Crystal, Case, Theory, Remark, Potential step at an applied field of 2 V/nm [mV]
CuInP2S6-type monolayer of CuBiP2Se6 in its polar form, "the polar form is taken with its dipole pointing up, in an applied vertical field D/ε0, positive upward, atoms held fixed, steps are vacuum above minus below, without the applied field's own drop", r²SCAN+rVV10, not checked against measurements, 1410.9